{"formula": "trigonal AsGeNa", "sg": "P3m1", "xc": "sX-LDA", "computed band gap [eV]": 0.40}